{"compound": "SnGeSi2O8", "space_group": "#10", "method": "r2SCAN", "cell length a [Å]": 4.375, "b lattice parameter [Å]": 2.856, "c-axis length [Å]": 8.809, "ρ [g/cm³]": 5.665, "avg. NN distance rNN [Å]": 1.818, "conventional unit cell angle β [deg]": 90.90}
{"compound": "ordered Hf0.25Ti0.75C", "space_group": "#221", "method": "OFR2", "enthalpy of formation [eV per atom]": -1.02}
{"compound": "Fe3Co2", "space_group": "#12", "system": "+1.2% (001) biaxial strain", "method": "PBEsol+DMFT", "highest long-lived on-site d-electron moment in the paramagnetic (PM) phase [μB]": 2.155, "maximum short-time (τ = 0) d-shell moment [μB]": 2.550}
{"compound": "Ga2Zn2O5", "space_group": "#160", "system": "-1.5% (10-10) biaxial strain", "method": "MACE-MPA-0 (machine-learned potential)", "lowest optical phonon frequency at Γ (imaginary shown as negative) [cm-1]": 59.49}
{"compound": "PtYP2", "space_group": "#119", "method": "WC", "average volume per atom [Å³ per atom]": 18.4}
{"compound": "AlCuPt2", "space_group": "#123", "method": "TPSS", "DOS within ~0.2 eV of EF [states/eV per atom]": 0.195, "mean carrier speed at the Fermi energy [10⁵ m/s]": 6.370}
{"compound": "Ga2AlZn3Y3La3", "space_group": "#44", "method": "AM05", "DOS within ~0.4 eV of EF [states/eV per atom]": 0.785}
{"compound": "Ge2C", "space_group": "#119", "system": "constrained to the Si2C lattice", "method": "SOGGA11", "DOS within ~0.2 eV of EF [states/eV per atom]": 0.204}